When Al6N4PAs (P3m1) is calculated with r²SCAN, the density of states within about 0.4 eV of the Fermi level is 0.072 states/eV per atom.
We ran GGA-PBEsol on TiMo<sub>3</sub>S<sub>6</sub>Te<sub>2</sub> (P3m1) and found that its density of states within about 0.4 eV of the Fermi level is 0.236 states/eV per atom.
When Pb<sub>4</sub>Cu<sub>2</sub>SeTe<sub>5</sub> (P3m1) is calculated with LDA, the density of states within about 0.4 eV of the Fermi level is 0.429 states/eV per atom.
When BaSrMg<sub>4</sub>Ag<sub>6</sub> (P6/mmm) (under biaxial strain of +4.5% in the (10-10) plane) is calculated with OFR2, the density of states within about 0.4 eV of the Fermi level is 0.476 states/eV per atom.
When Y<sub>3</sub>GeSe<sub>2</sub> (C2/m) is calculated with HSE, the density of states within about 0.4 eV of the Fermi level is 0.258 states/eV per atom.
We ran r2SCAN+rVV10 on TiTaC<sub>2</sub> (P-3m1) and found that its density of states within about 0.4 eV of the Fermi level is 0.250 states/eV per atom.
When MgTa<sub>3</sub>B<sub>8</sub> (P6/mmm) is calculated with GGA-PBEsol, the density of states within about 0.4 eV of the Fermi level is 0.235 states/eV per atom, the shear modulus (Hill average) is 199.3 GPa, the Young's modulus (Hill average) is 471.7 GPa, the elastic constant C11 is 603.9 GPa, the elastic constant C12 is 77.38 GPa and the elastic constant C13 is 124.2 GPa.
When MnCu<sub>2</sub>Al<sub>3</sub> (Cmmm) is calculated with r²SCAN, the density of states within about 0.4 eV of the Fermi level is 0.321 states/eV per atom, the highest zone-centre vibration of the computed cell is 352.6 cm⁻¹ and the largest spin moment on one atom is 2.651 μB.